First-principles data

tetragonal LaRhAsO (space group P4/nmm, tetragonal)
functional: r²SCAN
imaginary part of the interband dielectric function at 3 eV: 11
imaginary part of the interband dielectric function at 5 eV: 6.5

monoclinic CsTiSnCl6 (space group C2, monoclinic)
functional: r²SCAN+U+rVV10
magnetic moment: 0.11 μB/atom

orthorhombic Pa3WN7 (space group C2221, orthorhombic)
functional: r²SCAN
per-atom electron population of the occupied N(2p) states: 3.8
centre of gravity of the occupied N 2p states with respect to the top of the valence band: -2.55 eV

orthorhombic Sc2AsSe (space group Pmmn, orthorhombic)
functional: r²SCAN
principal component of the electric field gradient at the arsenic site: 2.36 ×10²¹ V/m²
EFG asymmetry parameter η at the As site: 0.11
modulus of the arsenic nuclear quadrupole coupling e²Qq/h: 17.8 MHz
maximum arsenic nuclear quadrupole resonance (NQR) frequency: 8.89 MHz
principal component of the electric field gradient at the selenium site: -1.06 ×10²¹ V/m²
EFG asymmetry parameter η at the Se site: 0.14

monoclinic K3Ag2Zr4F23 (space group P21/c, monoclinic)
functional: r²SCAN shifted to the HSE06 gap
direct absorption edge (α = 1 μm⁻¹): 3.20 eV
computed energy difference ΔE (absorption onset minus band gap): 0.05 eV
direct absorption edge (α = 10 μm⁻¹): 4.71 eV
direct optical absorption coefficient α at λ = 589 nm: 0.00 per μm
theoretical maximum power conversion efficiency of a 0.5 μm thick solar cell from direct absorption: 1.2 %

tetragonal Sr8Rh3TaO16 (space group I-4, tetragonal)
functional: r²SCAN
D(EF): 0.24 per eV per atom

Mn2Ga2S5 (space group P-3m1)
functional: r²SCAN+rVV10 shifted to the HSE06 gap
computed energy difference ΔE (absorption onset minus band gap): 0.69 eV
direct absorption edge (α = 10 μm⁻¹): 3.14 eV
direct optical absorption coefficient α at λ = 589 nm: 0.24 per μm
theoretical maximum power conversion efficiency of a 0.5 μm thick solar cell from direct absorption: 11.9 %

hexagonal V4GeAsN2 (space group P-6m2, hexagonal)
functional: r²SCAN
real part of the relative permittivity at 633 nm: -3.0
imaginary part of the dielectric function at 633 nm: 22